DFT results

We ran GGA-PBEsol on Ni2AuCd (P4/mmm) (+0.5% uniaxial strain along [100]) and found that its lowest optical phonon at the zone centre (negative if imaginary) is 84.21 cm⁻¹. When Ca2MgO3 (Immm) (at 4.5 GPa) is calculated with r²SCAN, the lowest optical phonon at the zone centre (negative if imaginary) is 92.42 cm⁻¹, the mean electronic relative permittivity is 3.443 and the long-wavelength refractive index (mean over directions) is 1.855. We ran GGA-PBEsol on ordered Mg0.4Hg0.2Zn0.4Se (R3m) and found that its lowest optical phonon at the zone centre (negative if imaginary) is 18.53 cm⁻¹. When CoCdOS (P4/nmm) is calculated with r²SCAN (remark: doubtful: the run may have ended in a false, metastable or unconverged electronic or spin state), the lowest optical phonon at the zone centre (negative if imaginary) is -723.0 cm⁻¹. When Al4CdP4S (R3m) is calculated with MACE-MPA-0 (machine-learned potential), the lowest optical phonon at the zone centre (negative if imaginary) is 45.90 cm⁻¹. We ran GGA-PBEsol on GaAl3P2Bi2 (R3m) (+1.5% biaxial strain in the (0001) plane, other dimensions held) and found that its lowest optical phonon at the zone centre (negative if imaginary) is 27.93 cm⁻¹. When NSe2O (P-1) (under 0.5 GPa) is calculated with HSE06+D3(BJ), the lowest optical phonon at the zone centre (negative if imaginary) is 39.86 cm⁻¹. When GaPdAg (P-6m2) (lattice parameters set to MgPdGa values) is calculated with PET-OMat-S (machine-learned potential), the lowest optical phonon at the zone centre (negative if imaginary) is -31.99 cm⁻¹. When GaAuNi2 (P4/mmm) (ε_biax = +2.4% in the (001) plane, all other strains zero) is calculated with HSE12s, the lowest optical phonon at the zone centre (negative if imaginary) is 81.25 cm⁻¹. When TaMo5 (P2/m) is calculated with GGA-PBEsol (remark: doubtful: it relaxed to a cell whose proportions differ from the given one's by over 8%), the lowest optical phonon at the zone centre (negative if imaginary) is 162.4 cm⁻¹. We ran GGA-PBEsol on ordered Mg0.5Cd0.5Se (P-4m2) and found that its lowest optical phonon at the zone centre (negative if imaginary) is 39.42 cm⁻¹, its mean electronic relative permittivity is 6.003 and its long-wavelength refractive index (mean over directions) is 2.450. We ran GGA-PBEsol on ordered Mg0.25Zn0.75S0.75Se0.25 (Amm2) and found that its lowest optical phonon at the zone centre (negative if imaginary) is 63.93 cm⁻¹, its mean electronic relative permittivity is 5.863 and its long-wavelength refractive index (mean over directions) is 2.421. When Pt3Ag (Cmmm) is calculated with GGA-PBEsol, the lowest optical phonon at the zone centre (negative if imaginary) is 86.17 cm⁻¹. We ran r²SCAN on Hg2Zn3S4Se (Imm2) and found that its lowest optical phonon at the zone centre (negative if imaginary) is 20.86 cm⁻¹, its mean lattice thermal conductivity at 300 K is 1.794 W/(m K) and its mean lattice thermal conductivity at 300 K with a single isotope of each element is 1.830 W/(m K). When ordered Ga0.5Al0.5As0.5Sb0.5 (P3m1) (under 6 GPa) is calculated with r²SCAN (remark: doubtful: the pseudopotential, basis or grid may have caused an error), the lowest optical phonon at the zone centre (negative if imaginary) is 49.28 cm⁻¹. We ran GGA-PBEsol on Mg2Ga (P4/nmm) and found that its lowest optical phonon at the zone centre (negative if imaginary) is 83.72 cm⁻¹.